First-principles data

NbW2MoSe8 (P3m1) was studied in HSE06, where its DOS near E_F (about ±0.4 eV) equals 0.187 states/eV per atom.
Within SG4, Al6N3PAs2 (#156) is found to have a DOS near E_F (about ±0.4 eV) of 0.082 states/eV per atom.
Within vdW-DF-cx, WSn3S4Se4 (Pm) is found to have a DOS near E_F (about ±0.4 eV) of 0.228 states/eV per atom.
Within TASK, W3VMn8 (#156) (biaxial ε_∥ = +1.2%, (0001) plane) is found to have a DOS near E_F (about ±0.4 eV) of 1.251 states/eV per atom.
Sr3Cd2SnGe (C2/c) was studied in GAM, where its DOS near E_F (about ±0.4 eV) equals 0.627 states/eV per atom.
Within r2SCAN, Ta8Nb2Pt (#12) is found to have a DOS near E_F (about ±0.4 eV) of 0.881 states/eV per atom.
Ba3Mg3CdAu4 (#8) was studied in PBEsol, where its DOS near E_F (about ±0.4 eV) equals 0.543 states/eV per atom.
Within LDA, In5B3As5Sb3 (#160) is found to have a DOS near E_F (about ±0.4 eV) of 0.197 states/eV per atom.
MgZrIrCo (P4/nmm) was studied in r2SCAN, where its DOS near E_F (about ±0.4 eV) equals 0.435 states/eV per atom, its degree of spin polarisation around E_F equals -23.22 % and its largest local magnetic moment (spin contribution) equals 1.328 μB.
Within r2SCAN, Nb3MnSi2Sn2 (#187) (at the lattice parameters of Nb3TiSi2Sn2) is found to have a DOS near E_F (about ±0.4 eV) of 0.456 states/eV per atom, a degree of spin polarisation around E_F of -2.90 % and a largest local magnetic moment (spin contribution) of 3.000 μB.
Within PBEsol, VCo3 (#194) (biaxial ε_∥ = +3%, (0001) plane) is found to have a DOS near E_F (about ±0.4 eV) of 1.112 states/eV per atom, a strain energy of 33.02 meV per atom and an average in-plane stress (tensile positive) of 15.79 GPa.
Mn2NiPdAl4 (#47) (+4.5% (001) biaxial strain, out-of-plane dimension fixed) was studied in PBEsol, where its DOS near E_F (about ±0.4 eV) equals 0.536 states/eV per atom, its degree of spin polarisation around E_F equals -15.80 %, its largest local magnetic moment (spin contribution) equals 2.416 μB, its strain energy equals 47.72 meV per atom and its average in-plane stress (tensile positive) equals 11.87 GPa.
Ni6Mn5Fe (#12) was studied in BEEF-vdW (remark: doubtful), where its DOS near E_F (about ±0.4 eV) equals 1.287 states/eV per atom, its degree of spin polarisation around E_F equals 0.74 % and its largest local magnetic moment (spin contribution) equals 2.572 μB.
Within PBEsol, Co4CuSe8 (F-43m) (+2.4% uniaxial strain along [001]) is found to have a DOS near E_F (about ±0.4 eV) of 0.554 states/eV per atom, a strain energy of 1.759 meV per atom and a uniaxial stress (tension positive) of 1.389 GPa.
Pt3Mg7 (#229) was studied in r2SCAN (remark: doubtful), where its DOS near E_F (about ±0.4 eV) equals 0.334 states/eV per atom.
Within r²SCAN+D3(BJ), SnAu2H8 (#2) is found to have a DOS near E_F (about ±0.4 eV) of 0.034 states/eV per atom.